{"formula": "Ga3AsSb2", "sg": "Imm2", "case": "on the lattice of In3AsSb2", "xc": "HSEsol", "remark": "doubtful: the step to a band edge, which was taken from another method's bands, may not hold here", "calculated energy gap [eV]": 0.00}